Simulation summary

otherwise hydrogen-terminated Ge(110) surface, reaction AsH2C(CH3)3(g) → AsHC(CH3)3* + H* (dissociative adsorption) at two bonded surface atoms (bare Ge and bare Ge), 1.36 nm² supercell by r2SCAN+rVV10 -> ZPE shift of the forward reaction barrier, from the adsorbed state -0.10 eV, difference in zero-point energy between the transition state and the separated reactants -0.07 eV, ZPE shift of the initial-state adsorption energy (before reaction) 0.03 eV, ZPE contribution to the overall reaction energy, from the separated reactants to the product 0.01 eV
star-C4 adsorbed on Rh(111), star-C4: three bare carbon atoms around a fourth by RPBE//rev-vdW-DF2 (remark: the same calculation in rev-vdW-DF2 missed its lab check) -> reaction energy of formation from gaseous CH4 and gaseous H2 8.49 eV
CH2CH(CH2)O* on Mo(111) by optB88-vdW//rev-vdW-DF2 (remark: the same calculation in rev-vdW-DF2 missed its lab check) -> ΔE_f (vs. CH4(g), H2O(g), H2(g)) 1.44 eV
amorphous form of InGaZnO4, O atom (bonded to 1 In and 3 Ga; 2.63 Å from the defect) (the lower in coupling of 2 such) at interstitial H (charge +1; as a hydroxyl; nearest metals Ga at 2.3 Å, In at 2.6 Å, Ga at 2.6 Å, Zn at 2.7 Å and Ga at 2.9 Å) by HSE06 on r2SCAN geometries (remark: such values missed their lab check; a learned potential made the glass; the sign means little, as η is near 1) -> ¹⁷O quadrupole coupling constant (C_Q) -3.10 MHz
the Σ13 (431)[-111] symmetric tilt grain boundary in CsCl-type RuAl by r2SCAN meta-GGA -> radius of the largest sphere that contains no nucleus 2.03 Å
interstitial F atom at the Ti(0001)/CoSi2(111) coincidence interface with Si termination on the CoSi2 side, one solute per 0.86 nm² of interface, lattice-matched at 7:12 surface cells with a 10.9° twist, mismatch strain of -2.2% and -2.2% taken up by Ti by RPBE (remark: the same calculation in r2SCAN missed its lab check; an idealized interface, with no sites tried inside the Ti; the partner has distorted; the fracture surfaces are metastable; the interface was relaxed in a higher electronic state; the conductor would break within itself first) -> change in ideal work of separation per segregant atom, Rice-Wang thermodynamic model, segregant on the Ti fracture surface (negative if embrittling) -1.94 eV
reaction Si(CH3)(OC(CF3)(CHC(CF3)(O)))* → hfac* + SiCH3* on Ir(111), hfac: hexafluoroacetylacetonate by harmonic transition-state theory on RPBE//rev-vdW-DF2 -> log10 k_fwd (s⁻¹) at 200 °C 10.2, log10 k_fwd (s⁻¹) at 300 °C 10.8, log10 k_fwd (s⁻¹) at 400 °C 11.2, log10(k_rev/s⁻¹) at 300 °C, per site at unit coverages 10.9
CO2 adsorbed on TiN(111), with a full layer of O in the places of the next N, coverage 1.08 per nm², intact by r2SCAN+rVV10 (remark: an idealized termination) -> E_def(surface) 0.00 eV, adsorbate strain energy (distortion/interaction analysis) 0.00 eV, interaction term of the adsorption energy, with adsorbate and surface in their deformed geometries -0.21 eV, E_ads,nl (nonlocal dispersion part of the adsorption energy) -0.14 eV, ΔZPE_ads 0.01 eV, highest adsorbate harmonic frequency 2405 cm^-1
amorphous InGaZnO_x (In/Ga/Zn molar ratio 1/4/1), O atom (bonded to 2 Ga and 2 Zn; 3.01 Å from the defect) at an O vacancy (charge 0; the missing O was bonded to 3 Ga; nearest metals Ga at 1.5 Å, Ga at 1.7 Å, Ga at 2.3 Å, Ga at 3.1 Å and Zn at 3.1 Å) by LAK on r2SCAN geometries (remark: such values missed their lab check; a learned potential made the glass) -> ¹⁷O quadrupole coupling constant (C_Q) -3.06 MHz
an O vacancy near the interface of amorphous HfO2 on amorphous InGaZnO4, 5.2 Å into the amorphous InGaZnO4 from interface 2, at a site bonded to 1 Ga + 2 In by HSE06 hybrid DFT (remark: one site in one model; includes a wider rearrangement of the stack; not converged with the cell's size; a lower structure may be missing; this method missed its lab check) -> effective electron correlation energy, U_eff, of the defect in charge state +1 -1.68 eV
gaseous WOBr2, name: dibromooxotungsten by ωB97M-V//ωB97X-D3(BJ) -> W 5d character of the added electron's orbital in the geometry-optimised anion 68 %, W 6s character of the added electron's orbital in the geometry-optimised anion 29 %, r_rms of the extra electron's orbital in the relaxed anion 1.6 Å
low quartz (silica), Sn–vacancy defect pair (SnSi–VO), charge +1, spin 1/2, about C1 symmetry, nucleus: O with 1 Si at 1.60 Å and 1 Sn at 1.94 Å, 1.94 Å from the atom with the most spin by PBEsol on HSE06 geometries (remark: this charge is never the stable one) -> isotropic hyperfine parameter a for ¹⁷O -71.0 MHz, b(¹⁷O) in A∥ = a + 2b -13.5 MHz, ¹⁷O nuclear quadrupole coupling e²Qq/h -5.78 MHz, spin-up minus spin-down electron count in the atom's Voronoi cell 0.087 electrons